NiLiGeO4 (Cmcm)
functional: PBE+U
largest spin moment on one atom: 1.710 μB

In6Fe6Mg (P6/mmm)
functional: DFT (PBE)
largest spin moment on one atom: 2.280 μB

VAg2LiO4 (Pmn21)
functional: PBE+U
largest spin moment on one atom: 0.000 μB

GaSc3Cu2O8 (R-3m), (11-20) in-plane biaxial strain of -1.5%
functional: HSE06 hybrid DFT
largest spin moment on one atom: 0.795 μB